Calculated properties

Ta_i in amorphous Ti₃₈B₂₅N₃₇, relaxed from the largest voids, site-averaged by RPBE on r²SCAN geometries (remark: the same calculation in r2SCAN missed its lab check; a learned potential made the glass; the glass settled further at some sites; single hops understate the barrier to diffusion) -> smallest single-jump activation barrier 2.34 eV, E_sol at the TS of the minimum-barrier hop (vs. bulk Ta) 2.25 eV
bare Pd(111), C atom (bonded to O and 2 C, and to Pd of the surface; C-O 1.33 Å, C-C 1.47 to 1.53 Å, C-surface Pd 2.12 Å) of intact adsorbed hexafluoroacetylacetone (enol), coverage 0.95 per nm² by RPBE ΔSCF on r²SCAN+rVV10 geometries (remark: its lab check passed, but had no case like this) -> C 1s BE (vs. E_F, one-point calibration to experiment) 285.58 eV
β-Si₃N₄(0001) with NH₂ and NH coverages of 6.0 and 6.0 nm⁻², band of the symmetric Ru-C stretch of C bonded to O and Ru (one mode per cell) at the reacting site after the step Ru(chd)(CO)3 → Ru(chd)(CO)2* + CO (chd = 1,3-cyclohexadiene), 1.5 nm² surface cell by r²SCAN+rVV10 (remark: such values missed their lab check in r2SCAN+rVV10; the product may have lower forms; less sure, as it couples to atoms that were held) -> harmonic normal-mode frequency 499 cm⁻¹, ν̃_harm with H replaced by ²H 495 cm⁻¹
tantalum nitride Ta₅N₆ (space group P6₃/mcm, no. 193), Mo diffusing interstitially by RPBE on r²SCAN geometries (remark: not checked against measurements; a lower path may be missing; may be a little too low, as the path may rely on the cell's periodic images) -> migration energy in the (001) plane 3.72 eV, E_m (3D), upper bound 6.19 eV, solution energy at the highest saddle point, relative to bulk Mo 6.62 eV
a-In–Ga–Zn–O with cation ratio In:Ga:Zn = 4:1:1, O atom (bonded to 3 In; to 3 In and 1 Zn without the defect; 2.78 Å from the defect) at an O vacancy with one H 2.9 Å away (charge -1; as H on metal; the missing O was bonded to 3 In and 1 Zn; the metals nearest to the vacant site are In at 1.9 Å, In at 2.1 Å, Zn at 2.2 Å, In at 2.2 Å and In at 3.6 Å) by HSE06 on r²SCAN geometries (remark: such values missed their lab check; a learned potential made the glass; it may ionize in a larger cell; metals trap two of the electrons, and in HSE06 such forms are almost never as stable as charge +1) -> ¹⁷O quadrupole coupling C_Q (eQV_zz/h) 4.78 MHz
hexacoordinate site on the (100) face of ScF₃, ligand transfer F* + BCl3 → Cl* + BFCl2, which hands Cl to a top Sc atom (originally bonded to 6 F), 1.62 nm² supercell by r²SCAN+rVV10 (remark: this method missed its lab check on barriers) -> barrier height measured from the adsorbed state 0.27 eV, E_TS relative to the separated reactants -0.99 eV, barrier for the reverse step, starting from the adsorbed products 0.95 eV, overall energy barrier, desorption included (largest energy rise from any state to any later state) 1.37 eV
Ta substitution for Al at the (112)[11̄0] symmetric tilt GB in CuAl₂ (θ phase), one segregated atom for every 0.83 nm² of boundary by r²SCAN (remark: not checked against measurements) -> energy of the solute at its most stable segregation site minus that on a substitutional site in bulk CuAl₂ -0.50 eV
amorphous InGaZnO4 (cooled at 270 K/ps), Zn atom (bonded to 4 O; 1.96 Å from the defect) at an O vacancy with one H 2.1 Å away (charge -1; as H on metal; the missing O was bonded to 1 Ga and 3 Zn; the metals nearest to the vacant site are Ga at 1.7 Å, Zn at 1.8 Å, Zn at 2.0 Å, Zn at 2.6 Å and Zn at 2.7 Å) by r²SCAN (remark: not checked against measurements; a learned potential made the glass; it may ionize in a larger cell; metals trap two of the electrons, and in HSE06 such forms are almost never as stable as charge +1; includes a lasting rearrangement of the glass; without the cell's charged background, about 0.2 eV higher per unit of positive charge; with the core hole its sign may differ) -> initial-state contribution to the Zn 1s binding energy shift from the average over Zn atoms in the defect-free film -0.06 eV, Zn 1s binding energy shift without final-state effects, relative to the same atom in the absence of the defect 0.11 eV
a-In–Ga–Zn–O with cation ratio In:Ga:Zn = 1:4:1, O atom (bonded to 2 Ga; to 3 Ga without the defect; 2.44 Å from the defect) at an O vacancy holding one H (charge -1; as H on metal; the missing O was bonded to 3 Ga and 1 Zn; nearest metals Ga at 1.5 Å, Ga at 1.8 Å, Zn at 2.2 Å, Ga at 2.4 Å and Zn at 3.4 Å) by HSE06 on r²SCAN geometries (remark: such values missed their lab check; a learned potential made the glass; it may ionize in a larger cell; metals trap two of the electrons, and in HSE06 such forms are almost never as stable as charge +1) -> ¹⁷O quadrupole coupling C_Q (eQV_zz/h) -6.89 MHz
wurtzite GaN (space group P63mc), As on N's site next to Cd on Ga's site, charge 0, spin 1/2, about Cs symmetry, nucleus: Ga with 4 N at 1.93 to 1.95 Å, 4.93 Å from the atom with the most spin, mean of 2 alike by r²SCAN on HSE06 geometries (remark: the isotropic part lacks core polarization; in a test radical the isotropic part was over 25% off the all-electron value) -> gallium-69 contact hyperfine constant 15.9 MHz, ⁶⁹Ga anisotropic hyperfine parameter b (A∥ = a + 2b) 2.58 MHz
Mn/Pt(111) (single adatom, B step, triangular microfacet) by RPBE (remark: the same calculation in r2SCAN+rVV10 missed its lab check on barriers) -> terrace migration energy for hopping, upper terrace 0.160 eV, barrier to adatom hopping along the ascending step edge, on the lower terrace side 0.263 eV, descent saddle-point energy for the hop mechanism, relative to the upper-edge adsorption site 0.431 eV, saddle-point energy for hopping down the step relative to the terrace-diffusion saddle point 0.339 eV, interlayer diffusion barrier by the exchange (push-out) mechanism, from the upper step edge 0.560 eV, Ehrlich–Schwoebel barrier for exchange (step-descent saddle energy minus terrace saddle energy) 0.468 eV
gaseous AlH3(NEtMe2), name: (ethyldimethylamine)trihydridoaluminium (DMEAA) by binary-encounter-Bethe (BEB) theory on G0W0 levels//ωB97X-D3(BJ) (remark: not checked against measurements) -> total cross section for ionization by electron impact at 70 eV 18.3 Å², total cross section for ionization by electron impact at 100 eV 17.5 Å², total cross section for ionization by electron impact at 200 eV 13.6 Å², total cross section for ionization by electron impact at 500 eV 7.83 Å², total cross section for ionization by electron impact at 1000 eV 4.71 Å²
isolated Pd adatom on θ-TaN (0001) whose next N sites are all taken by NH by RPBE (remark: the same calculation in r2SCAN+rVV10 missed its lab check on barriers; an idealized termination) -> adatom migration barrier for hopping in the most favourable direction 0.034 eV
fourth transition state in the aqueous cleavage of the Zr-O bond of Zr(OH)3-OZr(OH)3 (a cluster model of ZrO2) by HO2⁻ (keeping its O-O bond), 3 further explicit waters, etchant at 1 mol/L, a path on which the metal first binds the new group; at this point: Zr-O breaks by B3LYP-D4/C-PCM -> Zr–O_LG distance (LG: leaving group) 3.166 Å, absolute value of the imaginary frequency 76 cm⁻¹
α-cristobalite SiO2(101) with 4.9 single silanols per nm², band of the bend of OH bonded to Si (the lower in wavenumber of 2 such; one mode per cell) at the reacting site after the step Mg-O-H* + Hf(NMe2)4 → Mg-O-Hf(NMe2)3* + HNMe2 (earlier: MgCp2 binds at O-H and loses Cp as CpH, then H2O replaces the grafted group's Cp with OH, releasing CpH), 1.6 nm² cell by r²SCAN+rVV10 (remark: not checked against measurements; the product may have lower forms) -> IR intensity per cell with the field normal to the surface 4.4 km/mol
perovskite-type BaZrO₃ co-doped on the O sublattice with 1 N and 1 F per 8 formula units, zero-stress geometry, most favorable configuration found, SG Pmm2 by r²SCAN+rVV10 (remark: not checked against measurements; its symmetry isn't settled) -> mean bond distance around Ba 2.963 Å, shortest nearest-neighbour bond length at Ba sites 2.844 Å, effective coordination number (ECN) of barium 11.8, largest deviation of Ba from its ideal lattice site 0.04 Å, mean bond distance around Zr 2.100 Å, shortest nearest-neighbour bond length at Zr sites 1.982 Å
Ge(111), with one H on each top Ge atom, etch step (*Ge)2GeCl2 + HCl(g) → (*Ge)GeCl3 + *GeH (HCl breaking the Ge-Ge back bond; once the site has reacted with 1 HCl), 1.25 nm² cell by rev-vdW-DF2//r²SCAN+rVV10 (remark: r2SCAN+rVV10 missed its lab check on barriers) -> barrier height ΔE‡ above the adsorbed pre-reaction complex 1.60 eV, E_TS (relative to separated reactants) 1.34 eV, reverse barrier 1.35 eV
CH₂CHCHCH + O → CH₂CHCCH + OH reaction with all species adsorbed on Rh(100) by optB88-vdW//rev-vdW-DF2 (remark: not checked against measurements) -> ΔE of reaction with adsorbates at infinite separation -0.31 eV
O-covered Ir(111) (0.25 ML, fcc sites, 2×2), C atom (bonded to 3 H and N; one of 2 alike) of intact adsorbed SiH3(NMe2), coverage = 0.98/nm2 by RPBE ΔSCF on r²SCAN+rVV10 geometries (remark: not checked against measurements; at best metastable, as a reacted form is lower) -> core-level C 1s binding-energy shift (relative to C bonded to 3 H and N in gaseous SiH3(NMe2), after adding the adsorbate-free surface's work function) -0.88 eV
amorphous In-Ga oxide (In:Ga = 2:1), O atom (bonded to 3 In; 3.73 Å from the defect) at interstitial H (charge +1; as a hydroxyl; nearest metals In at 2.3 Å, In at 2.5 Å, In at 2.8 Å, In at 2.8 Å and In at 2.8 Å) by LAK on r²SCAN geometries (remark: such values missed their lab check; a learned potential made the glass; the sign means little, as η is near 1) -> ¹⁷O quadrupole coupling C_Q (eQV_zz/h) 4.15 MHz
(010) YF₃ with one additional YF₃ unit, reaction Y* + F* + HCl(g) → YCl* + HF(g) at the added Y atom (originally bonded to 6 F), 1.66 nm² supercell by r²SCAN+rVV10 (remark: not checked against measurements) -> energy change on ligand uptake 0.03 eV
Hf₂Si₂O₅N₂ in non-crystalline form, reaction Si-O + HCl → Si-Cl + H-O of one molecule with one Si-O bond, single typical site: bond length 1.67 Å, Si under attack with 2 O and 2 N neighbors, departing O with 2 Si neighbors and a bond angle of 129° by r²SCAN+rVV10 (remark: this method missed its lab check on reaction energies; a learned potential made the glass; other bonds change too; the search is unsure in glasses with a metal) -> reaction energy ΔE referenced to the isolated molecule and the bare glass, negative if favorable 0.81 eV
cubic dysprosium oxide, point defect Zn_Dy, 8a site, CN = 6 (O), d_avg = 2.28 Å by r²SCAN (remark: this charge state isn't settled) -> nearest-neighbor Zn-O distance (charge state +1) 2.15 Å, displacement of Zn from the lattice site in charge state +1 0.00 Å
a-In–Ga–Zn–O with cation ratio In:Ga:Zn = 1:3:6, O atom (bonded to 2 Ga and 2 Zn; 3.24 Å from the defect) at an O vacancy holding two H (charge +2; as one H on metal and a hydroxyl; the missing O was bonded to 4 Zn; nearest metals Zn at 1.8 Å, Zn at 2.1 Å, Zn at 2.7 Å, Zn at 2.9 Å and Ga at 3.5 Å) by LAK on r²SCAN geometries (remark: such values missed their lab check; a learned potential made the glass) -> ¹⁷O quadrupole coupling C_Q (eQV_zz/h) 3.24 MHz
a free-standing (101) film of 4 cation layers cut from anatase (I41/amd) TiO2, 2×1 cell, with 1 × (O replaced by 2 Cl) on each face per 39 Å² cell by r²SCAN+rVV10 (remark: not checked against measurements) -> effective coordination number (ECN) in cation layer 1 from the surface, top and bottom averaged 5.2, effective coordination number (ECN) in cation layer 2 from the surface, top and bottom averaged 5.8
indium aluminum arsenide In₃AlAs₄ (space group P4̄3m, no. 215), point defect Bi_In, chemically ordered alloy by DD-RSH-CAM -> nearest-neighbor Bi-As distance (charge state +2) 2.70 Å, displacement of Bi from the lattice site in charge state +2 0.00 Å
clean Cu₂O(111) surface, C atom (bonded to 3 H and O) of intact adsorbed MeOH, coverage = 0.81/nm2 by r²SCAN ΔSCF on r²SCAN+rVV10 geometries (remark: not checked against measurements; another termination may be more stable; the surface is metastable, as it has a lower form; includes a rearrangement of the slab) -> initial-state part of the C 1s shift (relative to C bonded to 3 H and O in gaseous MeOH) 1.44 eV
Sb₂Te₃ (antimony telluride), primary knock-on tellurium atom, tetradymite-type host, struck atom bonded to 6 Sb, 140-atom supercell, 0 K, lattice from r2SCAN+rVV10, kick about 3° from [112̄0], 45° from a neighbour bond, straight-line path 0.2 Å from the Te atom 4.3 Å ahead, one MD trajectory after a 22.6 eV recoil by PBEsol on r²SCAN geometries (remark: not checked against measurements) -> max. PE over trajectory frames (perfect lattice taken as zero) 13.14 eV
the aqueous equilibrium [Au(C3H4N2)(H2O)]⁺ + C3H4N2 ⇌ [Au(C3H4N2)2]⁺ + H2O, ligand, in any protonation state: imidazole by LC-ωPBE-D3(BJ)/SMD//B3LYP-D4 with no outer waters (remark: the same calculation in ωB97M-V/SMD missed its lab check; the method's mean absolute error on like measurements is 10.4 log units) -> base-10 logarithm of the binding constant K at 25 °C 12.3
reaction Ni(acac)2(g) + 3 N2H4(g) → Ni(s) + 6 HCN(g) + 4 CO(g) + 10 H2(g), acac: acetylacetonate by RPBE//rev-vdW-DF2 (remark: this method missed its lab check, putting depositions too far uphill) -> reaction energy (electronic) 11.19 eV, ΔG at 200 °C with each gas at 1 bar -2.45 eV, ΔG at 300 °C with each gas at 1 bar -4.70 eV, ΔG at 400 °C with each gas at 1 bar -6.97 eV
dissociation of adsorbed HCHO into adsorbed HCO and H on PF₃-precovered Ru(0001) (2.9 PF₃ per nm²), supercell area of 1.02 nm² by harmonic transition-state theory on r²SCAN+rVV10//rev-vdW-DF2 (remark: the same calculation in rev-vdW-DF2 missed its lab check on clean surfaces' barriers) -> log10 of the forward rate coefficient in s⁻¹ at 200 °C 13.0, log10 of the forward rate coefficient in s⁻¹ at 300 °C 13.1, log10 of the forward rate coefficient in s⁻¹ at 400 °C 13.1, log10 of the reverse rate coefficient in s⁻¹ per surface site at 300 °C, for unit coverages of the reacting species 8.3
subsurface interstitial S under the Si/Ti-terminated TiSi(210) surface, axes b < c < a, 1.0 S atoms/nm², most stable site 2.15 to 4.3 Å deep by BEEF-vdW on rescaled rev-vdW-DF2 geometries (remark: the same calculation in rev-vdW-DF2 missed its lab check on pure metals; metastable, as a structure with a displaced host atom lies over 1 eV lower) -> ΔE_abs of S vs. gas-phase H₂S − H₂ (negative = exothermic) 2.47 eV, energy difference ΔE with respect to S at the surface adsorption site 4.36 eV